DFT results

Within PBE, ScTi4TaGa8 (C2/m) (-3% uniaxial strain along [001]) is found to have a DOS near EF (about ±0.4 eV) of 0.667 states/eV per atom, a strain energy Es of 7.652 meV atom⁻¹ and a uniaxial stress (tension positive) of -4.810 GPa.
TaSi5Ge6 (C2) was studied in r2SCAN (remark: doubtful), where its DOS near EF (about ±0.4 eV) equals 0.287 states/eV per atom.
Within PBE, C14 Laves phase Fe2Nb is found to have a DOS near EF (about ±0.4 eV) of 1.365 states/eV per atom, a spin polarisation in the vicinity of the Fermi level of -5.49 % and a maximum spin magnetic moment on a single atom of 1.397 Bohr magnetons.
Mn2Ti Laves phase (in the HfMn2 lattice) was studied in LDA, where its DOS near EF (about ±0.4 eV) equals 1.387 states/eV per atom.